First-principles data

BaGa2ZrO6 (space group P-1) by DFT (r2SCAN) → computed energy band gap 4.38 eV